baddeleyite-type HfO$_{2}$, tungsten incorporated on the hafnium sublattice (W$_\text{Hf}$), M$_{tot}$ = 2 μ_B at q = -2, M$_{tot}$ = 1 μ_B at q = -3, metastable state at q = -3
functional: hybrid DFT (HSE06)
remark: one charge is never the lowest (negative U); the same atoms are lower as another defect; one charge would lose its carrier to a band; from an extrapolated curve; such barriers missed their lab check, and real ones can be far lower
Marcus barrier height for electron trapping at the defect with charge -2: 0.25 eV

clean Pt(111) surface, reaction C5H14NSi* + H2O → SiMe3(NMe2) + OH* at a full inhibitor layer of (dimethylamino)trimethylsilane (bound by SiMe3(NMe2) → SiC5H14N* + ½ H2; 1.8 per nm²), supercell area 1.67 nm², p$_{gas}$ = 10 Pa
functional: transition-state theory on r2SCAN+rVV10
remark: this method missed its lab check on layers' densities and losses
activation energy of the reaction from the adsorbed state, from the local Arrhenius slope at 250 °C: 1.34 eV
lg(A/s⁻¹) for the forward reaction of the adsorbed reactant, T = 250 °C: 11.2
log10 of the first-order rate constant for reaction of the adsorbed species, in s⁻¹, at 250 °C: -1.8
log10(k_−1/s⁻¹) for the reverse step at 250 °C: 6.4
Arrhenius-form activation energy for release of the gaseous product from the surface at 250 °C: 1.18 eV
log₁₀ of the Arrhenius prefactor for desorption of the gaseous reaction product, in s⁻¹, at 250 °C: 19.0